Within the Wannier-Mott model (on r2SCAN's masses and permittivity), NaHoGe2Te4 in Pbam (remark: by the Wannier-Mott model; 4f levels left out) is found to have a computed binding energy of the exciton associated with the optical gap of 0.03 eV. Within the Wannier-Mott model (on r2SCAN's masses and permittivity), Dy4O5S in P2/m (remark: by the Wannier-Mott model; 4f levels left out) is found to have a computed binding energy of the exciton associated with the optical gap of 0.27 eV. Within the Wannier-Mott model (on r2SCAN's masses and permittivity), cubic perovskite barium tin oxide (remark: by the Wannier-Mott model) is found to have a computed binding energy of the exciton associated with the optical gap of 0.11 eV. chalcopyrite lithium gallium telluride was studied in the Wannier-Mott model (on r2SCAN's masses and permittivity) (remark: by the Wannier-Mott model), where its computed binding energy of the exciton associated with the optical gap equals 0.05 eV.